Computed values

r2SCAN+rVV10 gives K2CN2 (space group C2/m, monoclinic) (remark: or more) a hole mass in the heaviest direction of 50 mₑ.
r2SCAN+rVV10 predicts that KICl2 (space group Pnma, orthorhombic) has a change of the mean refractive index with pressure of 65.85 10⁻³ per GPa, a largest acousto-optic figure of merit for longitudinal sound of 189.35 10⁻¹⁵ s³/kg and a largest Brillouin figure n⁷p²/ρv of 2723.6 10⁻⁹ m² s/kg.